[DFT-LDA] Cs2SnGeBr3Cl3 in Pmmm (remark: doubtful: it includes the strain energy of another functional's geometry): mixing energy relative to Cs2SnGeBr6 and Cs2SnGeCl6 in the P4/mmm structure = -3.990 meV/atom